At the HSE06 level, Be on Si's site next to Ti on Si's site in 4H-SiC (P63mc) (4H polytype, charge 0, spin 1, on the hexagonal site of Si and the quasi-cubic site of Si, about Cs symmetry, nucleus: Ti with 4 C at 1.99 to 2.06 Å, part of the defect, 4.33 Å from the atom with the most spin) (remark: not checked against measurements) shows an e²qQ/h of ⁴⁷Ti of 14.8 MHz and an electric field gradient asymmetry parameter of 0.62. At the r²SCAN on HSE06 geometries level, a Ta atom occupying a Ti lattice site in rutile titania (charge 0, spin 1/2, about C2v symmetry, nucleus: Ti with 6 O at 1.86 to 2.03 Å, 2.86 Å from the atom with the most spin, the lower in isotropic coupling's size of 2 such) (remark: not checked against measurements; the defect's images may have set the spin's place) shows an e²qQ/h of ⁴⁷Ti of 22.3 MHz. According to PBEsol on HSE06 geometries, a pair made of a F atom occupying an O lattice site and a Ti atom occupying a Hf lattice site in HZO (#7) (polar orthorhombic phase, Hf and Zr in alternate (001) planes, charge -1, spin 1, on the O site with 2 Hf and 1 Zr at a mean 2.11 Å, about C1 symmetry, nucleus: Ti with 6 O at 2.16 to 2.40 Å and 1 F at 2.19 Å, part of the defect and with the most spin) (remark: not checked against measurements) has an e²qQ/h of ⁴⁷Ti of -23.1 MHz. At the DD-PBE0 on HSE06 geometries level, a pair made of a Ti atom occupying an Al lattice site and a Zr atom occupying an Al lattice site in aluminum nitride (charge +1, spin 1/2, about Cs symmetry, nucleus: Ti with 4 N at 1.94 to 2.07 Å, part of the defect and with the most spin) (remark: not checked against measurements) shows an e²qQ/h of ⁴⁷Ti of -29.7 MHz. At the DD-PBE0 on HSE06 geometries level, a pair made of a Ge atom occupying a Zr lattice site and a Ti atom occupying a Zr lattice site in m-zirconium dioxide (charge +1, spin 1/2, about C1 symmetry, nucleus: Ti with 7 O at 1.84 to 2.44 Å, part of the defect, 2.02 Å from the atom with the most spin) (remark: not checked against measurements; a lower, rearranged state exists; the sign means little, as η is near 1) shows an e²qQ/h of ⁴⁷Ti of 25.2 MHz. According to DD-PBE0 on HSE06 geometries, a pair made of a Ti atom occupying an In lattice site and the O self-interstitial in bixbyite indium(III) oxide (#206) (charge +2, spin 1/2, on the In site with 6 O at a mean 2.19 Å, about C1 symmetry, nucleus: Ti with 7 O at 1.91 to 2.13 Å, part of the defect, 2.13 Å from the atom with the most spin) (remark: not checked against measurements) has an e²qQ/h of ⁴⁷Ti of 24.5 MHz. According to DD-PBE0 on HSE06 geometries, a pair made of an Al atom occupying a Mg lattice site and a Ti atom occupying a Mg lattice site in magnesia (charge +1, spin 1, about C2v symmetry, nucleus: Ti with 6 O at 2.14 to 2.17 Å, part of the defect and with the most spin) (remark: not checked against measurements) has an e²qQ/h of ⁴⁷Ti of -32.6 MHz. According to DD-PBE0 on HSE06 geometries, an Au atom occupying a Ti lattice site in antiferrodistortive STO (charge -2, spin 1/2, about C1 symmetry, nucleus: Ti with 6 O at 1.82 to 2.07 Å, 3.9 Å from the atom with the most spin) (remark: not checked against measurements; this charge is never the stable one; some of the distortion may be the host's own) has an e²qQ/h of ⁴⁷Ti of -22.9 MHz. According to DD-PBE0 on HSE06 geometries, a pair made of a N atom occupying an O lattice site and a Ti atom occupying a Hf lattice site in hafnon (hafnium orthosilicate) (charge 0, spin 1/2, about Cs symmetry, nucleus: Ti with 7 O at 2.01 to 2.27 Å and 1 N at 2.06 Å, part of the defect, 2.06 Å from the atom with the most spin) (remark: not checked against measurements) has an e²qQ/h of ⁴⁷Ti of 35.7 MHz.